vdW-DF-cx gives CsNdTe2 [P63/mmc, No. 194] a mass density of 5.44 g cm⁻³ and an energy relative to competing phases of 29 meV per atom.

PBEsol predicts that Ga3Ni2Pt [Cmmm, No. 65] has a calculated electronic band gap of 0.00 eV.